compound  case  method  result
B-doped wurtzite Al0.67Sc0.33N with B on 4.17% of cation sites  0 GPa, Al30Sc16B2N48 quasirandom supercell, single configuration  r2SCAN+rVV10  mean basal-plane Born effective charge of Al (⊥ c) 2.64 e; mean BEC of Al along c 2.79 e; mean basal-plane Born effective charge of Sc (⊥ c) 3.04 e; mean BEC of Sc along c 3.31 e; mean basal-plane Born effective charge of B (⊥ c) 2.29 e; mean BEC of B along c 2.69 e
ZrO2:Al,V (6.25 and 6.25 cat%, respectively) in the monoclinic P21/c phase  0 GPa, Zr28Al2V2O64 quasirandom supercell, single configuration  r2SCAN+rVV10  mean Born dynamical charge of Al 3.40 e; mean Born dynamical charge of Zr 5.32 e; mean Born dynamical charge of V 5.60 e; mean Born dynamical charge of O -2.61 e
wurtzite AlN with Zr on 6.25% of the cation sites and compensating vacancies on 2.08% of the cation sites  (0001) film at +3% biaxial strain, one quasi-random Al44Zr3N48 cell  r2SCAN+rVV10  mean basal-plane Born effective charge of Al (⊥ c) 2.58 e; mean BEC of Al along c 2.79 e; mean basal-plane Born effective charge of Zr (⊥ c) 3.70 e; mean BEC of Zr along c 4.38 e; mean basal-plane Born effective charge of N (⊥ c) -2.59 e; mean BEC of N along c -2.83 e
B-doped wurtzite AlN with B on 8.33% of cation sites  (0001) film, in-plane biaxial strain -2%, a single quasi-random Al44B4N48 configuration  r2SCAN+rVV10  mean basal-plane Born effective charge of Al (⊥ c) 2.53 e; mean BEC of Al along c 2.67 e; mean basal-plane Born effective charge of B (⊥ c) 2.31 e; mean BEC of B along c 2.39 e; mean basal-plane Born effective charge of N (⊥ c) -2.51 e; mean BEC of N along c -2.65 e
beryllium- and zirconium-codoped wurtzite AlN, with 4.17% and 4.17% of cation sites occupied, respectively  0 GPa, Al44Be2Zr2N48 quasirandom supercell, single configuration  r2SCAN+rVV10  mean basal-plane Born effective charge of Al (⊥ c) 2.55 e; mean BEC of Al along c 2.71 e; mean basal-plane Born effective charge of Be (⊥ c) 1.84 e; mean BEC of Be along c 1.85 e; mean basal-plane Born effective charge of Zr (⊥ c) 3.66 e; mean BEC of Zr along c 4.15 e
Al-doped polar orthorhombic HfO2 (Pca2₁) with Al on 6.25% of cation sites and charge-compensating vacancies on 1.56% of O sites  (111) film, in-plane biaxial strain 0%, a single quasi-random Hf30Al2O63 configuration  r2SCAN+rVV10  mean Born dynamical charge of Al 3.35 e; mean Born dynamical charge of Hf 5.15 e; mean Born dynamical charge of O -2.56 e
Pca2_1 HfO2:(Al,Sc) with 6.25% Al and 6.25% Sc on the cation sublattice and 3.12% charge-compensating V_O on the O sublattice  0 GPa, Hf28Al2Sc2O62 quasirandom supercell, single configuration  r2SCAN+rVV10  mean Born dynamical charge of Al 3.25 e; mean Born dynamical charge of Hf 5.13 e; mean Born dynamical charge of Sc 3.97 e; mean Born dynamical charge of O -2.55 e
B-doped wurtzite AlN with B on 16.7% of cation sites  (0001) film, in-plane biaxial strain +2%, a single quasi-random Al40B8N48 configuration  r2SCAN+rVV10  mean basal-plane Born effective charge of Al (⊥ c) 2.54 e; mean BEC of Al along c 2.75 e; mean basal-plane Born effective charge of B (⊥ c) 2.37 e; mean BEC of B along c 2.28 e; mean basal-plane Born effective charge of N (⊥ c) -2.51 e; mean BEC of N along c -2.68 e
tetragonal (P42/nmc) Hf0.5Zr0.5O2 with Al on 6.25% of the cation sites and compensating vacancies on 1.56% of the O sites  clamped to the polar phase's (001) plane at -2% biaxial strain, in its own lowest orientation, one quasi-random Hf15Zr15Al2O63 cell  r2SCAN+rVV10  mean Born dynamical charge of Al 3.24 e; mean Born dynamical charge of Hf 5.24 e; mean Born dynamical charge of Zr 5.37 e; mean Born dynamical charge of O -2.63 e
magnesium- and vanadium-codoped wurtzite AlN, with 8.33% and 4.17% of cation sites occupied, respectively  0 GPa, Al42Mg4V2N48 quasirandom supercell, single configuration  r2SCAN+rVV10  mean basal-plane Born effective charge of Al (⊥ c) 2.58 e; mean BEC of Al along c 2.73 e; mean basal-plane Born effective charge of Mg (⊥ c) 1.86 e; mean BEC of Mg along c 1.99 e; mean basal-plane Born effective charge of V (⊥ c) 2.99 e; mean BEC of V along c 3.55 e
hexagonal wurtzite Al0.67Sc0.33N with a cation-site Be fraction of 8.33% and an anion-site O fraction of 8.33%  0 GPa, Al28Sc16Be4N44O4 quasirandom supercell, single configuration  r2SCAN+rVV10  mean basal-plane Born effective charge of Al (⊥ c) 2.62 e; mean BEC of Al along c 2.74 e; mean basal-plane Born effective charge of Sc (⊥ c) 3.02 e; mean BEC of Sc along c 3.34 e; mean basal-plane Born effective charge of Be (⊥ c) 1.85 e; mean BEC of Be along c 1.90 e
magnesium- and titanium-codoped wurtzite Al0.75Sc0.25N, with 8.33% and 8.33% of cation sites occupied, respectively  0 GPa, Al28Sc12Ti4Mg4N48 quasirandom supercell, single configuration  r2SCAN+rVV10  mean basal-plane Born effective charge of Al (⊥ c) 2.65 e; mean BEC of Al along c 2.79 e; mean basal-plane Born effective charge of Ti (⊥ c) 3.51 e; mean BEC of Ti along c 3.87 e; mean basal-plane Born effective charge of Sc (⊥ c) 3.03 e; mean BEC of Sc along c 3.32 e